ZnHgS2 [P-4m2, no. 115], +0.75% axial strain in the [100] direction; SevenNet-0 (machine-learned potential) (remark: without LO-TO splitting); highest Γ-point phonon frequency: 274 cm-1
ThNi2Ge2 [I4/mmm, no. 139]; AM05 (remark: without LO-TO splitting); highest Γ-point phonon frequency: 261 cm-1
Al4GaN5 [R-3m, no. 166]; PET-MAD-S 1.6 (machine-learned potential) (remark: without LO-TO splitting); highest Γ-point phonon frequency: 822 cm-1
B2NAs [P-4m2, no. 115], ε_biax = +1% in the (110) plane; DFT (r2SCAN) (remark: without LO-TO splitting); highest Γ-point phonon frequency: 850 cm-1